hydroxylated wurtzite ZnO(0001) with a bridging OH density of 5.6 × 10¹⁴ cm⁻², surface Zn atom (bonded to 4 O; 1.1 Å below the adsorbate-free surface's top heavy atom; one of 3 alike) beside reacted AlCl3 (split into AlCl2 (on O and Zn) and Cl (on Zn)), coverage 0.92 per nm² / r2SCAN+rVV10 (remark: the slab has an unscreened polarization field; other products may be lower) / minimum Zn–O bond length: 1.99 angstrom / largest bonded Zn–O distance: 2.12 angstrom